Computed values

r2SCAN+rVV10 gives ScSiBi4 (P2/c) a mass per unit volume of 8.41 g cm⁻³, a formation energy with respect to competing phases of 84 meV atom⁻¹, a cohesive energy E_c of 3.42 eV/atom and a DOS at E_F of 0.35 per eV per atom.